Calculated properties

formula & symmetry & theory & result \\
\hline
LaMn$_2$GeC & Cmcm & r2SCAN meta-GGA & shear modulus of elasticity 62.6 GPa; modulus of elasticity in tension 152 GPa; Poisson coefficient 0.21; density ρ 6.56 g/cm^3; bulk modulus under hydrostatic loading 86.9 GPa; universal elastic anisotropy index 0.26 \\
HoIrSn & P$\bar{6}$2m & r2SCAN meta-GGA & mean ε2 over 800–2500 nm (interband only, no Drude term) 23 \\